Crystal; Symmetry; System; Theory; Result
zincblende carborundum; -; K interstitial; HSE; "distance from the K atom to its nearest neighbour, C (charge +1) 2.01 Å; distance from the K atom to its nearest neighbour, C (charge 0) 2.01 Å"
cubic carbon; Fd-3m; K on a lattice site; r²SCAN; "distance from the K atom to its nearest neighbour, C (charge -2) 1.91 Å; displacement of the K atom from the lattice site (charge -2) 0.33 Å"